Calculated properties

Task: estimate the r2SCAN+U result for tetragonal CeMn(AsO4)2 (I-4m2).
Answer: incompressibility 128 GPa

Q: What does r2SCAN give for orthorhombic Zr2Ni3P3 (Pnma)?
A: The incompressibility is 184 GPa.

Task: estimate the r2SCAN result for trigonal BaTi(PO4)2 (P-3m1).
Answer: incompressibility 80 GPa

Q: What does r2SCAN give for cubic Y12Co6Si (Im-3)?
A: The incompressibility is 57 GPa.